Calculated properties

HSE06 with spin–orbit coupling predicts that hole transport in NbBaO2N (#99) has a maximum PF/τ at 300 K of 58 ×10¹⁰ W/(m K² s), a maximum PF/τ at 600 K of 120 ×10¹⁰ W/(m K² s) and a maximum PF/τ at 900 K of 140 ×10¹⁰ W/(m K² s). r2SCAN with spin–orbit coupling gives free carriers (electrons) in TaZrBa2S6 (#14) (remark: The undoped crystal's own electrons and holes change the coefficient by 10 μV/K or more up to 10²¹ per cm³ at 300 K, up to 10²¹ at 600 K and up to 10²¹ at 900 K, and the second set's often at heavier doping and lower temperature too. Those values hang on the overlap, and on giving electrons and holes the same relaxation time. r2SCAN can close a real gap. HSE06 gives these bands no gap) a maximum PF/τ at 600 K of 7.0 ×10¹⁰ W/(m K² s). r2SCAN with spin–orbit coupling gives hole transport in Bi2Ba3Te2S4 (#166) (remark: The undoped crystal's own electrons and holes change the coefficient by 10 μV/K or more up to 10¹⁸ per cm³ at 300 K, up to 10¹⁹ at 600 K and up to 10²⁰ at 900 K, and the second set's often at heavier doping and lower temperature too. Those values, of which some even have their sign reversed, hang on the gap, and on giving electrons and holes the same relaxation time. r2SCAN usually makes a gap too narrow. HSE06 gives these bands a gap of 0.33 eV) a maximum PF/τ at 300 K of 1.7 ×10¹⁰ W/(m K² s), a maximum PF/τ at 600 K of 2.9 ×10¹⁰ W/(m K² s) and a maximum PF/τ at 900 K of 3.5 ×10¹⁰ W/(m K² s). r2SCAN with spin–orbit coupling gives electrons in Ba2Sn (Pnma) (remark: The undoped crystal's own electrons and holes change the coefficient by 10 μV/K or more up to 10¹⁹ per cm³ at 600 K and up to 10¹⁹ at 900 K, and the second set's often at heavier doping and lower temperature too. Those values hang on the gap, and on giving electrons and holes the same relaxation time. r2SCAN usually makes a gap too narrow. HSE06 gives these bands a gap of 0.38 eV) a maximum PF/τ at 300 K of 4.8 ×10¹⁰ W/(m K² s), a maximum PF/τ at 600 K of 13 ×10¹⁰ W/(m K² s) and a maximum PF/τ at 900 K of 21 ×10¹⁰ W/(m K² s). HSE06 with spin–orbit coupling predicts that hole transport in InS (#187) has a maximum PF/τ at 900 K of 26 ×10¹⁰ W/(m K² s). r2SCAN with spin–orbit coupling predicts that hole transport in Ca3SrSi2 (#26) (remark: The undoped crystal's own electrons and holes change the coefficient by 10 μV/K or more up to 10¹⁸ per cm³ at 600 K and up to 10¹⁹ at 900 K, and the second set's often at heavier doping and lower temperature too. Those values, of which some even have their sign reversed, hang on the gap, and on giving electrons and holes the same relaxation time. r2SCAN usually makes a gap too narrow. HSE06 gives these bands a gap of 0.81 eV) has a (S²σ/τ)_max at T = 300 K subject to abs(S) ≥ 100 μV/K of 7.5 ×10¹⁰ W/(m K² s). HSE06 with spin–orbit coupling predicts that hole transport in V4Bi6SrO20 (#2) has a maximum PF/τ at 900 K of 9.1 ×10¹⁰ W/(m K² s). HSE06 with spin–orbit coupling predicts that hole transport in Lu2Ba3O6 (#139) has a maximum PF/τ at 300 K of 24 ×10¹⁰ W/(m K² s), a maximum PF/τ at 600 K of 52 ×10¹⁰ W/(m K² s) and a maximum PF/τ at 900 K of 61 ×10¹⁰ W/(m K² s).